When RbFeZnAs2 (No. 119) is calculated with r2SCANh, the calculated least direct gap is 1.09 eV and the density is 4.93 g/cm³.
We ran HSE06 on RbCuMoS4 (No. 82) and found that its calculated least direct gap is 2.49 eV.